r2SCAN + T-matrix and Boltzmann transport gives H on C's site in 3C-SiC in F-43m (neutral, 1 unpaired electron, H relaxed off the site, 1e20 defects/cm³) (remark: this method missed its lab check; leaves out scattering by the defect's spin or reorientation; may not be converged in the phonon mesh) a lattice thermal conductivity κ_L at 300 K for a boundary mean free path of 20 nm of 26.9 W m-1 K-1, a lattice thermal conductivity κ_L at 300 K for a boundary mean free path of 100 nm of 52.0 W m-1 K-1 and a lattice thermal conductivity κ_L at 300 K for a boundary mean free path of 1000 nm of 80.7 W m-1 K-1. PBEsol (partly with r2SCAN force constants) + T-matrix and Boltzmann transport gives an interstitial Si atom (Si_i) in zinc-blende AlP (charge state +2, free-carrier scattering neglected) (remark: the same calculation in r2SCAN missed its lab check on dopants that give free carriers; the defect's scattering is probably a little low) a κ_lat(300 K) at a defect concentration of 1×10¹⁷ cm⁻³ of 82.2 W m-1 K-1, a 300 K lattice thermal conductivity at a defect density of 1E18 cm-3 of 78.8 W m-1 K-1, a κ_lat(300 K) at a defect concentration of 1×10¹⁹ cm⁻³ of 64.7 W m-1 K-1, a κ_latt(300 K) at a defect concentration of 1×10²⁰ cm⁻³ of 34.8 W m-1 K-1 and a κ_lat(300 K) at a defect concentration of 1×10²¹ cm⁻³ of 13.3 W m-1 K-1.